The band of the antisymmetric N-H stretch of NH2 bonded to Hf and N (one mode per cell) at the reacting site after the step O-HfCl3* + N2H4 → O-HfCl2(NHNH2)* + HCl (earlier: HfCl4 binds at O-H and loses Cl as HCl) on SiO₂(101) (α-cristobalite, 4.9 single silanols/nm²) (1.6 nm² cell) was studied in DFT (PBEsol) (remark: not checked against measurements; the product may have lower forms; rough, from few k-points), where its infrared intensity (per cell, summed over both in-plane directions) equals 27 km/mol.
The band of the antisymmetric deformation of GeH3 bonded to Si (2 modes per cell) at the reacting site after the step GeH4(g) → GeH3* + H* (at two neighbouring top atoms (bare Si and bare Si)) on Si(111) covered with hydrogen except at the reacting site (1.2 nm² cell) was studied in r2SCAN+rVV10 (remark: not checked against measurements; this method's intensities are noisy on Si and Ge, and weak ones by twofold or more; the product may have lower forms), where its infrared intensity (per cell, field normal to the surface) equals 0.0 km/mol.